## PoO2 in Fm-3m, (311) surface
r2SCAN+rVV10 results
surface formation energy: 0.85 J/m2